{"compound": "C₈H₁₂S₄", "space_group": "P1̄, #2", "method": "r2SCAN+D3(BJ)-ATM", "calculated bandgap [eV]": 1.71}
{"compound": "K3CeSb2S8", "space_group": "P21/c", "method": "DFT-PBEsol", "crystallographic density Dx [g cm⁻³]": 3.036, "mean nearest-neighbour (NN) spacing [angstrom]": 2.571, "lattice parameter a [angstrom]": 9.725, "b [angstrom]": 16.80, "length of lattice vector c [angstrom]": 10.17, "lattice parameter β (conventional cell) [°]": 94.18}
{"compound": "Sc₆PBi₅", "space_group": "C2/m, #12", "method": "PET-MAD-S 1.6 (machine-learned potential)", "remark": "without LO-TO splitting", "highest-frequency Γ mode without LO–TO splitting [cm^-1]": 290}
{"compound": "RhCo₃Ni₂Ga₆", "space_group": "I4/mmm, #139", "system": "(110) in-plane biaxial strain of +1.5%", "method": "DFT-r2SCAN", "volume per atom [Å³/atom]": 12.4}
{"compound": "CaIn₅O₈", "space_group": "F4̄3m, #216", "system": "external pressure of 10 GPa", "method": "DFT-HSE06", "mean density of states in a window of roughly ±0.4 eV centred on EF [states/eV per atom]": 0.073}
{"compound": "RbPtO6I", "space_group": "P-31m", "method": "SevenNet-0 (machine-learned potential)", "polycrystalline shear modulus in the Voigt-Reuss-Hill approximation [GPa]": 13.97, "Hill Young's modulus EH [GPa]": 38.15, "highest Γ-point phonon frequency of the simulation cell [cm^-1]": 625.9, "energy relative to the P312 ordering [meV/atom]": 181.4, "ν (Hill average)": 0.365, "longitudinal acoustic velocity (polycrystalline average) [km/s]": 3.545}
{"compound": "CoNi₅In₂", "space_group": "I4/mmm, #139", "method": "optB88-vdW", "net magnetization [μ_B/atom]": 0.32}
{"compound": "C16H20S2", "space_group": "P-1", "system": "at 2 GPa", "method": "vdW-DF3-opt2", "volume per atom [Å³/atom]": 8.0}
{"compound": "InAl₂NSb₂", "space_group": "Cm, #8", "method": "PET-OMat-S (machine-learned potential)", "K0 [GPa]": 41}
{"compound": "TaTiW₂", "space_group": "P4₂/mmc, #131", "method": "DFT-r2SCAN", "mean density of states in a window of roughly ±0.4 eV centred on EF [states/eV per atom]": 1.145, "energy relative to the Fm3̄m ordering [meV/atom]": 10.34}
{"compound": "Sn₃P₂Se₆", "space_group": "P3̄, #147", "method": "DFT-PBEsol", "volume per atom [Å³/atom]": 26.5}
{"compound": "Ge₄Sb₂S₇", "space_group": "R3̄m, #166", "system": "uniaxial strain ε = -1% along [11̄00]", "method": "r2SCAN+rVV10", "average Poisson strain [%]": 0.289}
{"compound": "GeClBr", "space_group": "C2/m, #12", "system": "external pressure of 6 GPa", "method": "r2SCAN+rVV10", "me* [m_0]": 0.41}
{"compound": "Ni2AuIn", "space_group": "P4/mmm", "method": "DFT-r2SCAN", "formation enthalpy [eV atom⁻¹]": -0.11}
{"compound": "MnFe₂PtNi₂", "space_group": "P4mm, #99", "system": "(001) in-plane biaxial strain of +2%", "method": "DFT (LDA)", "remark": "doubtful", "net magnetization [μ_B/atom]": 0.00}
{"compound": "Ba2PbMnO6", "space_group": "P-3m1", "system": "spins up-up-down", "method": "DFT-r2SCAN", "net magnetization [μ_B/atom]": 0.10}